When cobalt aluminum germanide (Co2AlGe2) (P-3m1) (+2% (0001) biaxial strain) is calculated with PBEsol (remark: without LO-TO splitting), the top zone-centre optical mode is 332 cm-1.
We ran r2SCAN on ordered In0.25Al0.75As (P3m1) (remark: without LO-TO splitting) and found that its top zone-centre optical mode is 378 cm-1.
When Rb2Li2CaZnSe4 (C222) (+1.12% shear, axes [010] and [001]) is calculated with PBEsol (remark: without LO-TO splitting), the top zone-centre optical mode is 400 cm-1.
When Ga4SnSb2Te (I-42m) is calculated with PET-OMat-S (machine-learned potential) (remark: without LO-TO splitting), the top zone-centre optical mode is 222 cm-1.
We ran PET-OMat-S (machine-learned potential) on Zn2STe (P3m1) (+2.4% biaxial strain in the (11-20) plane) (remark: without LO-TO splitting) and found that its top zone-centre optical mode is 293 cm-1.
We ran PET-MAD-S 1.6 (machine-learned potential) on Ga2B3As3Sb2 (Imm2) (remark: without LO-TO splitting) and found that its top zone-centre optical mode is 623 cm-1.
When LaOsSi3 (I4mm) is calculated with r2SCAN (remark: without LO-TO splitting), the top zone-centre optical mode is 390 cm-1.
When CdZn3O4 (P-4m2) (+1% uniaxial strain along [001]) is calculated with r2SCAN (remark: without LO-TO splitting), the top zone-centre optical mode is 542 cm-1.